transition-state theory on rev-vdW-DF2//r2SCAN+rVV10 predicts that the reaction Mo(cht)(CO)3 → Mo(cht)(CO)2* + CO (Mo(cht)(CO)3 = tricarbonyl(cycloheptatriene)molybdenum) on TiN(111) with θ(O) = 1 at the next N sites and θ(H) = 1/3 on top of the O (0.93 nm² cell, gas at 10 Pa) (remark: this method missed its lab check on sticking probabilities; a higher saddle may lie on the way) has an Arrhenius activation energy of the surface reaction starting from the adsorbed state at 250 °C of 1.67 eV, a decadic logarithm of the rate coefficient in s⁻¹ for reaction out of the adsorbed state at 250 °C of -3.3, a log kb (base 10, backward reaction, s⁻¹) at 250 °C of 8.2 and a log10 of the probability of reaction per gas-surface collision at 250 °C of -14.7.
transition-state theory on rev-vdW-DF2//r2SCAN+rVV10 gives the reaction SiMe3(NEt2) → C7H18NSi* + H* (by C-H scission; SiMe3(NEt2) = (diethylamino)trimethylsilane) on bare Cu(111) (0.88 nm² cell, gas at 10 Pa) (remark: this method missed its lab check on sticking probabilities) an Arrhenius activation energy of the surface reaction starting from the adsorbed state at 250 °C of 0.53 eV, a decadic logarithm of the rate coefficient in s⁻¹ for reaction out of the adsorbed state at 250 °C of 7.6, a log kb (base 10, backward reaction, s⁻¹) at 250 °C of 12.5 and a log10 of the probability of reaction per gas-surface collision at 250 °C of -4.1.
transition-state theory on r2SCAN+rVV10 gives the reaction O-H* + HfCl4 → O-HfCl3* + HCl on amorphous Ta2O5 film surface with an areal OH density of 4.7/nm² (1.27 nm² cell, gas at 10 Pa) (remark: this method missed its lab check on sticking probabilities; a lower path may exist; one patch of a glass that a learned potential made; the slab has a lower form; with estimated vibrations) an Arrhenius activation energy of the surface reaction starting from the adsorbed state at 250 °C of 0.71 eV, a log10 A (s⁻¹), reaction from the adsorbed state, 250 °C of 13.5, a decadic logarithm of the rate coefficient in s⁻¹ for reaction out of the adsorbed state at 250 °C of 6.7, a log kb (base 10, backward reaction, s⁻¹) at 250 °C of 9.0 and a log10 of the probability of reaction per gas-surface collision at 250 °C of 0.0.
transition-state theory on ωB97M-V//r2SCAN+rVV10 gives the reaction O-H* + HfCl4 → O-HfCl3* + HCl at a full inhibitor layer of HCOOH (bound by HCOOH + OH* → CHO2* + H2O; 4.1 per nm²), less one molecule per cell, on amorphous SiO2 film surface with an areal OH density of 4.1/nm² (1.45 nm² cell, gas at 10 Pa) (remark: not checked against measurements; one patch of a glass that a learned potential made; the slab has a lower form; with estimated vibrations) an Arrhenius activation energy of the surface reaction starting from the adsorbed state at 250 °C of 0.59 eV, a decadic logarithm of the rate coefficient in s⁻¹ for reaction out of the adsorbed state at 250 °C of 7.4, a log kb (base 10, backward reaction, s⁻¹) at 250 °C of 9.8, an Arrhenius activation energy of the gaseous product's desorption step, 250 °C of 0.31 eV, a log10 of the rate coefficient for desorption of the gaseous product in s⁻¹ at 250 °C of 12.6 and a log10 of the probability of reaction per gas-surface collision at 250 °C of 0.0.
transition-state theory on optB88-vdW//r2SCAN+rVV10 gives the reaction iPrOH → OiPr* + H* (by O-H scission, opening one of the surface's Si-N bonds; iPrOH = isopropanol) on NH2/NH-terminated amorphous Si3N4 (4.3 NH2/nm², 4.3 NH/nm²) (1.16 nm² cell, gas at 10 Pa) (remark: r2SCAN+rVV10 missed its lab check on sticking probabilities; its edge-sharing tetrahedra may be unusually reactive; one patch of a glass that a learned potential made; the slab has a lower form) an Arrhenius activation energy of the surface reaction starting from the adsorbed state at 250 °C of 1.24 eV, a decadic logarithm of the rate coefficient in s⁻¹ for reaction out of the adsorbed state at 250 °C of -0.2, a log kb (base 10, backward reaction, s⁻¹) at 250 °C of -2.0 and a log10(r_fwd / s⁻¹) per site at 250 °C, reverse reaction neglected of -4.5.
transition-state theory on rev-vdW-DF2//r2SCAN+rVV10 gives the reaction O-H* + AlMe3 → O-AlMe2* + CH4 (AlMe3 = trimethylaluminium) on Cu native-oxide surrogate, Cu2O(100) with 5.6 bridging OH per square nanometer (1.43 nm² cell, gas at 10 Pa) (remark: this method missed its lab check on sticking probabilities) an Arrhenius activation energy of the surface reaction starting from the adsorbed state at 250 °C of 0.37 eV, a decadic logarithm of the rate coefficient in s⁻¹ for reaction out of the adsorbed state at 250 °C of 9.2, a log kb (base 10, backward reaction, s⁻¹) at 250 °C of -1.7 and a log10 of the probability of reaction per gas-surface collision at 250 °C of 0.0.
transition-state theory on rev-vdW-DF2//r2SCAN+rVV10 gives the reaction [C4H10O3P]H* + Hf(MeCp)2Me(OMe) → [C4H10O3P]Hf(MeCp)2(OMe)* + CH4 (Hf(MeCp)2Me(OMe) = methoxo(methyl)bis(methylcyclopentadienyl)hafnium) at a full inhibitor layer of butylphosphonic acid (bound by BuPO3H2 + OH* → PC4H10O3* + H2O; 3.3 per nm²) on amorphous HfO2 film surface with an areal OH density of 6.7/nm² (1.19 nm² cell, gas at 10 Pa) (remark: not checked against measurements; one patch of a glass that a learned potential made; with estimated vibrations) an Arrhenius activation energy of the surface reaction starting from the adsorbed state at 250 °C of 0.95 eV, a decadic logarithm of the rate coefficient in s⁻¹ for reaction out of the adsorbed state at 250 °C of 3.1 and a log10 of the probability of reaction per gas-surface collision at 250 °C of -8.9.
transition-state theory on rev-vdW-DF2//r2SCAN+rVV10 gives the reaction NH3 → NH2* + H* on bare Ru(0001) (1.01 nm² cell, gas at 10 Pa) (remark: this method missed its lab check on sticking probabilities) an Arrhenius activation energy of the surface reaction starting from the adsorbed state at 250 °C of 1.03 eV, a decadic logarithm of the rate coefficient in s⁻¹ for reaction out of the adsorbed state at 250 °C of 2.3, a log kb (base 10, backward reaction, s⁻¹) at 250 °C of 0.5 and a log10 of the probability of reaction per gas-surface collision at 250 °C of -3.1.
transition-state theory on rev-vdW-DF2//r2SCAN+rVV10 gives the reaction O-H* + RuCpEt(CO)2 → O-RuEt(CO)2* + CpH (RuCpEt(CO)2 = dicarbonyl(cyclopentadienyl)(ethyl)ruthenium) on amorphous Al2O3 film surface with an areal OH density of 7.2/nm² (1.11 nm² cell, gas at 10 Pa) (remark: this method missed its lab check on sticking probabilities; a higher saddle may lie on the way; includes a surface proton's move; one patch of a glass that a learned potential made; the slab has a lower form) an Arrhenius activation energy of the surface reaction starting from the adsorbed state at 250 °C of 1.19 eV and a decadic logarithm of the rate coefficient in s⁻¹ for reaction out of the adsorbed state at 250 °C of 1.2.
transition-state theory on r2SCAN+rVV10 gives the reaction RuO4 → RuO3* + O* on clean (111) surface of platinum (1.07 nm² cell, gas at 10 Pa) (remark: this method missed its lab check on sticking probabilities; a structure isn't fully relaxed) an Arrhenius activation energy of the surface reaction starting from the adsorbed state at 250 °C of 0.59 eV, a log10 A (s⁻¹), reaction from the adsorbed state, 250 °C of 12.4 and a decadic logarithm of the rate coefficient in s⁻¹ for reaction out of the adsorbed state at 250 °C of 6.6.
transition-state theory on HSE06-D3(BJ)//r2SCAN+rVV10 predicts that the reaction O-H* + Hf(NMe2)4 → O-Hf(NMe2)3* + HNMe2 (Hf(NMe2)4 = tetrakis(dimethylamido)hafnium) at a full inhibitor layer of ethanol (bound by EtOH + OH* → C2H5O* + H2O; 3.4 per nm²), less one molecule per cell, on amorphous MoO3 with an OH density of 4.1 nm⁻², as a model of native Mo oxide (1.46 nm² cell, gas at 10 Pa) (remark: not checked against measurements; a structure isn't fully relaxed; from a constrained structure, not a true saddle; its electronic state is in doubt; may be too low, as electrons probably enter the slab's coarsely sampled conduction band; one patch of a glass that a learned potential made; the true top may be higher; with estimated vibrations) has an Arrhenius activation energy of the surface reaction starting from the adsorbed state at 250 °C of 0.30 eV, a decadic logarithm of the rate coefficient in s⁻¹ for reaction out of the adsorbed state at 250 °C of 10.2, a log kb (base 10, backward reaction, s⁻¹) at 250 °C of 10.4 and a log10 of the probability of reaction per gas-surface collision at 250 °C of 0.0.
transition-state theory on rev-vdW-DF2//r2SCAN+rVV10 predicts that the reaction Mo(NtBu)2(NMe2)2 → Mo(NtBu)(NMe2)2* + NtBu* (Mo(NtBu)2(NMe2)2 = bis(tert-butylimido)bis(dimethylamido)molybdenum) on bare Mo(110) (1.54 nm² cell, gas at 10 Pa) (remark: this method missed its lab check on sticking probabilities) has an Arrhenius activation energy of the surface reaction starting from the adsorbed state at 250 °C of 0.47 eV, a decadic logarithm of the rate coefficient in s⁻¹ for reaction out of the adsorbed state at 250 °C of 9.2, a log kb (base 10, backward reaction, s⁻¹) at 250 °C of 1.0 and a log10 of the probability of reaction per gas-surface collision at 250 °C of 0.0.
transition-state theory on rev-vdW-DF2//r2SCAN+rVV10 predicts that the reaction O-H* + Hf(NMe2)4 → O-Hf(NMe2)3* + HNMe2 (Hf(NMe2)4 = tetrakis(dimethylamido)hafnium) at a full inhibitor layer of acetylacetone (enol) (bound by Hacac + OH* → C5H7O2* + H2O; 3.0 per nm²) on hydroxylated m-ZrO2(-111) with 4.5 × 10¹⁴ bridging OH/cm² (1.33 nm² cell, gas at 10 Pa) (remark: not checked against measurements; a higher saddle may lie on the way; an unconfirmed saddle; with estimated vibrations) has an Arrhenius activation energy of the surface reaction starting from the adsorbed state at 250 °C of 2.74 eV, a decadic logarithm of the rate coefficient in s⁻¹ for reaction out of the adsorbed state at 250 °C of -19.4 and a log10 of the probability of reaction per gas-surface collision at 250 °C of -36.8.
transition-state theory on rev-vdW-DF2//r2SCAN+rVV10 predicts that the reaction MoO2Cl2 → MoOCl2* + O* at a full inhibitor layer of pyridine (bound by pyridine → C5H4N* + ½ H2; 4.7 per nm²), less one molecule per cell, on clean (110) surface of tungsten (1.48 nm² cell, gas at 10 Pa) (remark: not checked against measurements; from a constrained structure, not a true saddle; its electronic state is in doubt; the inhibitors move aside, over an unknown barrier; the rate leaves out the wait in a deeper state, so may be far too fast; the top may be a constrained point on the way into the layer; with estimated vibrations) has an Arrhenius activation energy of the surface reaction starting from the adsorbed state at 400 °C of 1.28 eV, a decadic logarithm of the rate coefficient in s⁻¹ for reaction out of the adsorbed state at 400 °C of 4.0, a log kb (base 10, backward reaction, s⁻¹) at 400 °C of -10.2 and a log10 of the probability of reaction per gas-surface collision at 400 °C of 0.0.
transition-state theory on HSE06-D3(BJ)//r2SCAN+rVV10 predicts that the reaction [C4H10O3P]* + Ru(tmm)(CO)3 → [C4H10O3P]Ru(tmm)(CO)2* + CO (Ru(tmm)(CO)3 = tricarbonyl(trimethylenemethane)ruthenium) at a full inhibitor layer of butylphosphonic acid (bound by BuPO3H2 + OH* → PC4H10O3* + H2O; 3.4 per nm²), less one molecule per cell, on amorphous TiO2 film surface with an areal OH density of 4.1/nm² (1.46 nm² cell, gas at 10 Pa) (remark: not checked against measurements; a lower path may exist; a spectator ligand has slipped on or left its metal; from a constrained structure, not a true saddle; one patch of a glass that a learned potential made; the constraint may raise the top; the reference layer relaxed to a lower form; the true top may be higher; with estimated vibrations) has an Arrhenius activation energy of the surface reaction starting from the adsorbed state at 250 °C of 1.93 eV, a decadic logarithm of the rate coefficient in s⁻¹ for reaction out of the adsorbed state at 250 °C of -5.8 and a log10 of the probability of reaction per gas-surface collision at 250 °C of -19.1.